Simulation summary

[HSE06] HfBa2Se4 (space group I4/mmm, No. 139): calculated E_gap = 1.16 eV
[HSE06] CsSn2I5 (space group I4/mcm): calculated smallest direct band-gap energy E_g,dir = 2.35 eV
[r²SCAN] InNaTe2O8 (space group P2/c, No. 13): net spin moment = 0.00 μ_B/atom
[RPBE] HfCu4In (space group F-43m), (111) surface: RPBE adsorption energy of Cl = -0.95 eV
[our DFT code (PBEsol)] WS2: monolayer WS2 with 3 S removed, structure 33bc45: energy difference ΔE with respect to the starting configuration = 0.04 eV
[r2SCAN (on a learned potential's structures, which DFT didn't relax again where its forces were small, with any size correction from that potential's own relaxations)] CdHgPb2F8 (space group P4/mmm, No. 123), ion: F, by: vacancy, directions: 1: migration barrier for vacancy-mediated F diffusion = 0.01 eV
[r²SCAN] Pd4Nd8CaBa3O20 (space group I4, No. 79): formation energy = -2.85 eV/atom
[RPBE] SnNi6Ge3Si2 (space group Pmn2_1, No. 31), (3 0 1) surface: RPBE adsorption energy of Cl = -1.18 eV, ΔE_ads(OH) at the RPBE level = -1.01 eV, RPBE-calculated ΔE_ads(Cl) − ΔE_ads(OH) = -0.17 eV
[rev-vdW-DF2] Ti2BCl2 (space group R-3m, No. 166): E_exf = 17.4 meV Å⁻²
[r²SCAN] Th2Pt4B4C2H (space group Cm), no spin: formation energy = -0.55 eV/atom
[our DFT code (PBEsol)] InAs: InAs with 4 As added, in charge state +1, structure 6228ed: energy difference ΔE with respect to the starting configuration = 0.91 eV
[HSE06] WAg2Se4 (space group I-42m, No. 121): calculated E_gap = 1.51 eV
[VASP (PBEsol with hybrid band edges)] BAs:Be ([Be] = 10^18.75 cm⁻³, growth temperature 900 °C, anion share 1) (remark: in holes, at the solubility limit): log₁₀ of the upper limit on doping in cm⁻³ = 19.22
[r²SCAN] Na2PO3 (space group C2/m, No. 12): E_ST (hole) = 1.19 eV, depth of the in-gap state of the self-trapped hole = 2.88 eV
[r²SCAN] InP: InP with 2 N added, and 2 In and 1 P removed, structure d153d9: energy difference ΔE with respect to the starting configuration = -0.16 eV
[our DFT code (PBEsol)] Al2O3: the α-Al2O3(0001) surface with 1 C, 1 F, 1 O and 1 H added, structure 66f97c: energy difference ΔE with respect to the starting configuration = -8.60 eV